When cubic Ba2ScInO6 (space group No. 225) is calculated with HSE06, the theoretical band-gap energy is 0.00 eV.

When triclinic AlPSe2S2 (space group No. 1) is calculated with r²SCAN+rVV10, the theoretical band-gap energy is 1.94 eV.

We ran HSE06 on trigonal RaZrV2O8 (space group No. 164) and found that its theoretical band-gap energy is 4.55 eV.

When orthorhombic MgAu2Sn (space group No. 63) is calculated with r²SCAN, the theoretical band-gap energy is 0.00 eV.

We ran HSE06 on monoclinic Zn3Ni4Sb2O12 (space group No. 15) and found that its theoretical band-gap energy is 2.10 eV.

When cubic ScMg2Au (space group No. 216) is calculated with r²SCAN, the theoretical band-gap energy is 0.00 eV.

When Lu2Rh2O7 pyrochlore is calculated with HSE06, the theoretical band-gap energy is 0.82 eV.

We ran HSE06 on monoclinic AlWO4 (space group No. 12) and found that its theoretical band-gap energy is 2.33 eV.